When an AlInSeTe2 monolayer of the α-In2Se3 structure type, stacked Te-Al-Se-In-Te upward from the bottom (fixed-lattice homogeneous switching, polar form whose fourfold metal lies below) is calculated with DFT-r2SCAN (remark: not checked against measurements), the switching barrier from the polar form is 340.56 meV per 5-atom cell and the barrier for switching back from the reversed form is 35.45 meV per 5-atom cell. When monolayer Al2S2Se in the α-In2Se3 structure with atomic sequence S–Al–Se–Al–S from bottom to top (homogeneous polarization reversal with the lattice held fixed) is calculated with HSE06 on r2SCAN+rVV10 geometries (remark: not checked against measurements; not at this method's own saddle), the polarisation reversal barrier is 71.78 meV per 5-atom cell. We ran HSE06 on r2SCAN+rVV10 geometries on 1L-Ga2O3 (α-In2Se3 type) (homogeneous polarization reversal with the lattice held fixed) (remark: not checked against measurements; not at this method's own saddle) and found that its polarisation reversal barrier is 140.91 meV per 5-atom cell.